Calculations on CrB-type MnB with SOGGA yield a density of states within about 0.4 eV of the Fermi level of 0.612 states/eV per atom, a spin polarisation near the Fermi level of 23.96 % and a largest spin moment on one atom of 1.843 μB. Calculations on a neutral Co-on-Ni antisite (site 4 of 4) in Fe4Co2Pt5Ni5 (Amm2) (32-atom cell) with DFT (PBEsol) yield a density of states within about 0.4 eV of the Fermi level of 0.873 states/eV per atom, a spin polarisation near the Fermi level of -46.90 %, a net spin moment of the cell of 41.16 μB and a largest spin moment on one atom of 2.983 μB. Calculations on molybdenum cadmium sulfide (Mo6CdS8) (R-3) with GFN1-xTB (tight binding) yield a density of states within about 0.4 eV of the Fermi level of 0.793 states/eV per atom. With DFT-LDA, we obtain for intermetallic LiPd2 (Fd-3m) a density of states within about 0.4 eV of the Fermi level of 0.451 states/eV per atom. Calculations on Hf replacing Ti (HfTi) (site 4 of 5) in Ge1 Si2 Ti5 (Ama2) (1 in 20) with EV93 yield a density of states within about 0.4 eV of the Fermi level of 0.678 states/eV per atom. With DFT (PBEsol), we obtain for intermetallic BaAu2Sn (P6_3/mmc) a density of states within about 0.4 eV of the Fermi level of 0.505 states/eV per atom, a shear modulus (Hill average) of 19.85 GPa, a Young's modulus (Hill average) of 52.85 GPa, an elastic constant C11 of 91.20 GPa, an elastic constant C12 of 48.67 GPa and an elastic constant C13 of 35.29 GPa. Calculations on Ge substituting for Ir in A15 V3Ir (Pm-3n) (1 in 8) with r2SCAN+SOC yield a density of states within about 0.4 eV of the Fermi level of 0.773 states/eV per atom. Calculations on S replacing Se (SSe) (site 1 of 2) in La6 P2 Se3 Sn1 (P-1) (1 in 9) with HISS yield a density of states within about 0.4 eV of the Fermi level of 0.284 states/eV per atom. With r2SCAN+rVV10, we obtain for intermetallic CaLaCo4 (F-43m) a density of states within about 0.4 eV of the Fermi level of 0.994 states/eV per atom, a spin polarisation near the Fermi level of -68.81 % and a largest spin moment on one atom of 1.557 μB. With v2-sregTM, we obtain for Cl replacing N (ClN) in tantalum molybdenum nitride (TaMoN) (P4/nmm) (1 in 8) a density of states within about 0.4 eV of the Fermi level of 0.328 states/eV per atom. With r2SCAN+SOC, we obtain for a neutral Sb vacancy in BaCaSb (P4/nmm) (24-atom cell) a density of states within about 0.4 eV of the Fermi level of 1.141 states/eV per atom. With DFT (r2SCAN), we obtain for Te replacing Ni (TeNi) in rhombohedral LaNiO3 (12.5% Te) a density of states within about 0.4 eV of the Fermi level of 0.095 states/eV per atom, a spin polarisation near the Fermi level of 97.90 %, a net spin moment of the cell of 10 μB and a largest spin moment on one atom of 1.353 μB.